{"formula": "MoNi2Sn intermetallic", "sg": "#225", "case": "+1.5% biaxial strain in the (001) plane", "xc": "LDA (VWN)", "density of states N(E) averaged over approximately EF ± 0.2 eV [states/eV per atom]": 1.292, "Fermi-surface average of vF [10⁵ m/s]": 2.256, "spin polarisation in the vicinity of the Fermi level [%]": 18.10, "maximum site-projected spin moment [Bohr magnetons]": 0.380}
{"formula": "SbNbTe4", "sg": "#187", "case": "at 4 GPa", "xc": "PBE+D3(BJ)", "density of states N(E) averaged over approximately EF ± 0.2 eV [states/eV per atom]": 0.795}
{"formula": "FeB-type YNi", "case": "+0.75% biaxial strain in the (100) plane", "xc": "GGA-PBEsol", "density of states N(E) averaged over approximately EF ± 0.2 eV [states/eV per atom]": 0.750, "energy difference ΔE with respect to the unstrained lattice [meV/atom]": 0.777, "mean in-plane stress σ∥ (positive = tensile) [GPa]": 0.808}
{"formula": "Cu2CdSnO4", "sg": "P-3m1", "case": "+1.2% shear strain between [1-100] and [11-20]", "xc": "GGA-PBEsol", "density of states N(E) averaged over approximately EF ± 0.2 eV [states/eV per atom]": 0.426, "spin polarisation in the vicinity of the Fermi level [%]": -37.40, "maximum site-projected spin moment [Bohr magnetons]": 0.179, "energy difference ΔE with respect to the unstrained lattice [meV/atom]": 0.232, "shear stress [GPa]": 0.414}
{"formula": "Al2Ta intermetallic", "sg": "#191", "xc": "RPBE", "density of states N(E) averaged over approximately EF ± 0.2 eV [states/eV per atom]": 0.679, "Fermi-surface average of vF [10⁵ m/s]": 3.914}
{"formula": "niobium molybdenum nitride NbMoN2", "sg": "#25", "xc": "GGA-PBEsol", "density of states N(E) averaged over approximately EF ± 0.2 eV [states/eV per atom]": 0.385, "Fermi-surface average of vF [10⁵ m/s]": 4.685, "Voigt–Reuss–Hill shear modulus [GPa]": 208.3, "Young's modulus (Voigt–Reuss–Hill average) [GPa]": 523.5, "ν_VRH": 0.257, "speed of sound (longitudinal, polycrystalline) [km/s]": 8.514}
{"formula": "Cd5Sn", "sg": "R32", "xc": "GGA-PBE", "density of states N(E) averaged over approximately EF ± 0.2 eV [states/eV per atom]": 0.419}
{"formula": "Rh2NiCu2 intermetallic", "sg": "#71", "xc": "GGA-PBEsol", "density of states N(E) averaged over approximately EF ± 0.2 eV [states/eV per atom]": 1.373}
{"formula": "sodium rhodium mercury silicide Na4Rh2HgSi", "sg": "#160", "xc": "DFT-LDA", "density of states N(E) averaged over approximately EF ± 0.2 eV [states/eV per atom]": 0.412}
{"formula": "iron(II) chromate", "case": "nanosheet, -3% uniaxial strain in its plane, at right angles to a shortest lattice vector", "xc": "PBE+U", "density of states N(E) averaged over approximately EF ± 0.2 eV [states/eV per atom]": 0.142, "spin polarisation in the vicinity of the Fermi level [%]": 100, "maximum site-projected spin moment [Bohr magnetons]": 3.408}
{"formula": "zirconium molybdenum carbide ZrMoC2", "sg": "#123", "xc": "MS2", "density of states N(E) averaged over approximately EF ± 0.2 eV [states/eV per atom]": 0.417, "Fermi-surface average of vF [10⁵ m/s]": 6.368}
{"formula": "TaAsCl", "sg": "#187", "xc": "PBE+D3(BJ)", "density of states N(E) averaged over approximately EF ± 0.2 eV [states/eV per atom]": 0.458}
{"formula": "bcc tantalum metal", "xc": "PBE+D3(BJ)-ATM+SOC", "density of states N(E) averaged over approximately EF ± 0.2 eV [states/eV per atom]": 1.361, "Fermi-surface average of vF [10⁵ m/s]": 5.835, "Voigt–Reuss–Hill shear modulus [GPa]": 74.38, "Young's modulus (Voigt–Reuss–Hill average) [GPa]": 199.1, "C11 [GPa]": 284.7, "C12 [GPa]": 165.9, "measured": "shear modulus 69 GPa (annealed), Young's modulus 185 GPa (bcc), C11 261 GPa (cubic, single crystal, 298 K, adiabatic), C12 154.46 GPa (cubic, single crystal, 298 K)"}
{"formula": "Zr5CN4", "sg": "#12", "case": "+1% biaxial strain in the (001) plane", "xc": "GGA-PBEsol", "density of states N(E) averaged over approximately EF ± 0.2 eV [states/eV per atom]": 0.304, "energy difference ΔE with respect to the unstrained lattice [meV/atom]": 3.933, "mean in-plane stress σ∥ (positive = tensile) [GPa]": 5.328}
{"formula": "In2GaBTe6", "sg": "P-6m2", "xc": "r2SCAN+rVV10", "density of states N(E) averaged over approximately EF ± 0.2 eV [states/eV per atom]": 0.347}
{"formula": "TiWRh2 intermetallic", "sg": "#123", "xc": "WC", "density of states N(E) averaged over approximately EF ± 0.2 eV [states/eV per atom]": 0.900, "Fermi-surface average of vF [10⁵ m/s]": 4.071}
{"formula": "potassium gadolinium iridium selenide KGdIr2Se6", "sg": "#123", "case": "+2.4% biaxial strain in the (001) plane", "xc": "GGA-PBE", "density of states N(E) averaged over approximately EF ± 0.2 eV [states/eV per atom]": 0.738, "spin polarisation in the vicinity of the Fermi level [%]": -1.24, "mean in-plane stress σ∥ (positive = tensile) [GPa]": 2.019}
{"formula": "Ru2IrNi", "sg": "P2/m", "case": "at 5 GPa", "xc": "r²SCAN", "density of states N(E) averaged over approximately EF ± 0.2 eV [states/eV per atom]": 1.145, "Fermi-surface average of vF [10⁵ m/s]": 4.110}
{"formula": "Li2BC2", "sg": "#139", "case": "on the lattice of Ga2BC2", "xc": "GGA-PBE", "density of states N(E) averaged over approximately EF ± 0.2 eV [states/eV per atom]": 0.495}
{"formula": "Ca2TiRuO6", "sg": "P4/mmm", "xc": "DFT-LDA", "density of states N(E) averaged over approximately EF ± 0.2 eV [states/eV per atom]": 0.314, "Voigt–Reuss–Hill shear modulus [GPa]": 94.81, "Young's modulus (Voigt–Reuss–Hill average) [GPa]": 248.0, "C11 [GPa]": 326.5, "C12 [GPa]": 185.3, "C13 [GPa]": 118.2}
{"formula": "TiGeSi", "sg": "#43", "case": "+1.6% biaxial strain in the (001) plane", "xc": "GGA-PBE", "density of states N(E) averaged over approximately EF ± 0.2 eV [states/eV per atom]": 0.376, "energy difference ΔE with respect to the unstrained lattice [meV/atom]": 8.641, "mean in-plane stress σ∥ (positive = tensile) [GPa]": 5.470}
{"formula": "La", "sg": "Im-3m", "xc": "r²SCAN", "density of states N(E) averaged over approximately EF ± 0.2 eV [states/eV per atom]": 2.744, "Fermi-surface average of vF [10⁵ m/s]": 2.929}
{"formula": "L12 FePd3", "sg": "#221", "xc": "GGA-PBEsol", "density of states N(E) averaged over approximately EF ± 0.2 eV [states/eV per atom]": 0.870, "Fermi-surface average of vF [10⁵ m/s]": 3.066, "spin polarisation in the vicinity of the Fermi level [%]": -45.14, "maximum site-projected spin moment [Bohr magnetons]": 3.336, "measured": "ordered moment 2.7 μB (Cu3Au type, for Fe)"}
{"formula": "NbWMo2", "sg": "P2/m", "case": "-2% biaxial strain in the (001) plane", "xc": "WC", "density of states N(E) averaged over approximately EF ± 0.2 eV [states/eV per atom]": 0.478, "Fermi-surface average of vF [10⁵ m/s]": 7.260}